| Compound | Symmetry | Method | Result |
|---|---|---|---|
| Zr10Si3Sb3 | P-62m | r²SCAN | Zr 4d orbital occupancy per atom 3.2; occupied Zr 4d band centre relative to E_F -2.11 eV; Si 3p orbital occupancy per atom 3.1; occupied Si 3p band centre relative to E_F -2.93 eV; Sb 5s orbital occupancy per atom 1.4; occupied Sb 5s band centre relative to E_F -10.72 eV |
| Nb4ZnTe8 | F-43m | r2SCAN+rVV10 | electron DOS mass m_de 4.4 mₑ; effective DOS N_c (T = 300 K) 2.3e+20 per cm³; CB1–CB2 separation within the CBM spin channel 0.11 eV; opposite-spin CB edge relative to the overall CB minimum 0.01 eV; hole effective mass m_p* 0.60 mₑ; valence-band density-of-states effective mass 1.0 mₑ |
| Cu2MgMn4P6O24 | P1 | r2SCAN+U | O 2p orbital occupancy per atom 5.1; VBM-referenced center of mass of the occupied O 2p partial DOS -3.51 eV |
| Cs2Mg3MoF12 | C2/m | HSE | largest magnitude of the magnetisation integrated over one Mo-centred atomic sphere 1.10 μ_B |
| CoNaIO6 | P312 | r²SCAN | magnetic moment per atom 0.1 μ_B/atom |
| monoclinic GaTlSe2 | - | r2SCAN+rVV10 shifted to the HSE06 gap | calculated excess of the optical onset over the energy gap 0.43 eV; energy at which direct absorption first reaches 10 per micrometre 3.03 eV; direct absorption coefficient at 589 nm 0.71 per μm; maximum theoretical PV efficiency for a 0.5-micrometer-thick absorber (direct absorption only) 15.2 % |
| Zn5Sc4Ca | P4/mmm | r²SCAN | average QTAIM charge of Ca 1.28 e; average QTAIM charge of Sc 1.44 e; average QTAIM charge of Zn -1.41 e |
| NbGaMg2N4 | Pmn2_1 | r²SCAN | magnitude of C_Q(Ga) 7.33 MHz; highest nuclear quadrupole resonance frequency of gallium 3.80 MHz; electric field gradient V_zz at Nb 6.29 ×10²¹ V/m²; electric field gradient asymmetry η at the niobium nucleus 0.86; magnitude of C_Q(Nb) 48.6 MHz; highest nuclear quadrupole resonance frequency of niobium 7.60 MHz |
| TiMn7Ca7SrO24 | R3m | r2SCAN+U | nearest-neighbour bond length d(Mn–O) 1.84 Å; nearest-neighbour bond length d(Ti–O) 1.90 Å; nearest-neighbour bond length d(Ca–O) 2.60 Å; nearest-neighbour bond length d(Sr–O) 2.68 Å |
| NpZnSrO5 | C2/c | r2SCAN shifted to the HSE06 gap | refractive index at 589 nm at 9° to the c axis 2.01; refractive index at 589 nm for light polarized along b 2.05; principal refractive index at 589 nm (axis close to the bc-plane normal) 2.08 |
| Zn4AuRh | Immm | r²SCAN | average volume per atom 14 Å3/atom |
| InPtGe | C2/m | r²SCAN | optical absorption per unit volume of a small spherical particle in water between 400 and 700 nm 13 μm²/μm³; optical absorption per unit volume of a small spherical particle in water between 700 and 1350 nm 5.1 μm²/μm³ |